SevenNet-l3i5 (machine-learned potential) gives the (0001) surface of Pt2Te [P63/mmc] (4.3 Å film) a surface energy σ of 1.42 J/m^2. PBEsol gives the (10-11) face of hexagonal Fe3Ge (6.0 Å film) a magnetic moment of 1.63 μB/atom. SevenNet-0 (machine-learned potential) predicts that Sc6PtS2 [P-62m, #189] has an elastic constant C44 of 36.58 GPa, a ν (Hill average) of 0.363, a vL (polycrystal) of 5.328 km/s, a transverse acoustic velocity vT in polycrystalline form of 2.473 km/s and a ΘD (elastic) of 312.2 K. PBEsol predicts that the (1 1 0) face of In2V2O7 [C2/m, #12] (15.4 Å film) has an ionization energy of 5.65 eV. r2SCAN predicts that HfZr5P6 [C2/m, #12] has an electronic DOS in a window of about ±0.4 eV centered on the Fermi energy of 0.495 states/eV per atom. BLYP gives the (11-20) face of Sc4IrCoNi2 [R-3m, #166] (4.4 Å film) a work function Φ of 2.60 eV. HSE06 predicts that the (1 1 0) face of Mn2IrAl [F-43m, #216] (6.2 Å film) has a computed VBM–CBM gap of 0.00 eV. PBEsol gives ZnCdTaN3 [C2/m, #12] (remark: doubtful: the cell and its end members may not have kept one structure) a mixing energy relative to Cd2TaN3 and Zn2TaN3 in the C2/m structure of 7.587 meV/atom. evGW0@r²SCAN predicts that Mg3Cd2Zn2O7 [Cm] has a computed largest Eg near the Fermi energy of 2.127 eV and a computed occupied-unoccupied gap of 2.127 eV. HSE06+D3(BJ) gives a nanosheet of TaWMoSe6 [Cm, #8] (1 layer) a work function Φ of 5.47 eV. r²SCAN+SOC gives a neutral titanium vacancy (V(Ti)) (8-fold site) in Ti5Pt3 [P6_3/mcm, #193] (32-atom cell) an electronic DOS in a window of about ±0.4 eV centered on the Fermi energy of 0.974 states/eV per atom. PBEsol gives the (0 1 0) face of Sc2Cr2CSi2 [C2/m, #12] (8.6 Å film) a mean nearest-neighbour (NN) spacing of 2.108 angstrom, a slab thickness between the outermost nuclei of 7.260 angstrom and a closest atom–atom distance of 1.818 angstrom. PBEsol gives Ti2Pt2GaSb [I-42d, #122] a volume of 18.5 Å³/atom. PBEsol predicts that Pt5Ag3 [Cm] has an electronic DOS in a window of about ±0.4 eV centered on the Fermi energy of 0.759 states/eV per atom. r2SCAN gives a neutral aluminum antisite on the strontium site (Al(Sr)) in Sr2Pt4AlSi3 [P-4m2, #115] (30-atom cell) an average outward relaxation of the first-neighbor shell around the defect of -0.017 angstrom and a maximum host-atom displacement Δr_max of 0.216 angstrom. r2SCAN gives titanium at the aluminum position (Ti(Al)) (next to 8 Al and 3 Mn) in γ2-Mn5Al8 [R3m, #160] (1 in 16) (remark: doubtful: the cells may be in different spin or electronic states, so their differences needn't come from the stated change) a substitutional energy of -0.79 eV. PBEsol predicts that CoNiZn2 [Fm-3m, #225] has a softest optical mode frequency at q = 0 (negative if unstable) of 208.2 cm⁻¹. MACE-MPA-0 (machine-learned potential) predicts that a neutral rubidium vacancy (V(Rb)) in RbNa2Au3Bi2 [R-3m, #166] (32-atom cell, from the pure elements) has a formation enthalpy of 1.41 eV. HISS gives substitutional antimony (Sb(Ni)) in fcc nickel (1 in 27) (remark: doubtful: the cell isn't fully relaxed) an electronic DOS in a window of about ±0.4 eV centered on the Fermi energy of 0.319 states/eV per atom, a spin polarization P close to the Fermi level of -21.51 %, a total spin magnetic moment of the cell of 23.88 μB and a maximum site-projected spin moment of 1.197 μB. HSE06 predicts that Ca4Cu [P-1, #2] has an electronic DOS in a window of about ±0.4 eV centered on the Fermi energy of 0.728 states/eV per atom. r²SCAN+SOC predicts that Hf2WGa3 [R-3m, #166] has a volume of 17.0 Å³/atom. HISS predicts that Hf3Cu2Zn3 [P-62m, #189] has an electronic DOS in a window of about ±0.4 eV centered on the Fermi energy of 0.583 states/eV per atom. r2SCAN gives the (11-20) face of Cs3K2AgSb2 [R-3m, #166] (9.3 Å film) a mean nearest-neighbour (NN) spacing of 3.230 angstrom, a slab thickness between the outermost nuclei of 6.615 angstrom and a closest atom–atom distance of 2.686 angstrom. PBEsol gives titanium arsenide (TiAs) [Cmcm, #63] a volume of 16.8 Å³/atom.